DFT results

| formula | system | theory | remark | result |
|---|---|---|---|---|
| amorphous SiO$_2$ surface carrying 4.1 × 10¹⁴ OH/cm² | band of the O-H stretch of hydrogen-bonded OH bonded to Si (mixed with the C-H stretch of CH3 bonded to N; the 3rd highest in wavenumber of 3 such; one mode per cell) at the reacting site before the step O-H* + O-SiMe2(NMe2)* → (O)2SiMe2* + HNMe2 (earlier: SiMe2(NMe2)2 binds at O-H and loses NMe2 as HNMe2), 1.5 nm² cell | PBEsol | one small patch, and a learned potential made the glass | mean bond length ⟨r⟩ of the stretching bonds 1.023 Å |
| Si(001)-(2×1) slab with the remaining surface sites passivated by hydrogen | band of the symmetric Si-H stretch of SiH3 bonded to Ge (one mode per cell) at the reacting site after the step SiH3Cl(g) → SiH3* + Cl* (at the two atoms of one dimer (bare Ge and bare Ge)), 2.4 nm² cell | r²SCAN+rVV10 | the product may have lower forms | mean bond length ⟨r⟩ of the stretching bonds 1.484 Å; Cartesian interatomic force constant along the bond 16.8 eV/Å² |